Task: estimate the transition-state theory on HSE06-D3(BJ)//r2SCAN+rVV10 result for trichloro(cyclopentadienyl)hafnium adsorbed on a full inhibitor layer of acetic acid (bound by AcOH + OH* → C2H3O2* + H2O; 6.7 per nm²), less one molecule per cell, on amorphous HfO$_{2}$ with 6.7 OH per 100 Å² of surface (1.19 nm² cell) (remark: not checked against measurements; one patch of a glass that a learned potential made; with estimated vibrations).
Answer: Arrhenius E$_{a}$ for molecular desorption at 250 °C 1.32 eV, common logarithm of k$_{des}$ in s⁻¹ for the molecularly adsorbed species leaving intact at 150 °C 3.1, common logarithm of k$_{des}$ in s⁻¹ for the molecularly adsorbed species leaving intact at 250 °C 6.1 and common logarithm of k$_{des}$ in s⁻¹ for the molecularly adsorbed species leaving intact at 350 °C 8.1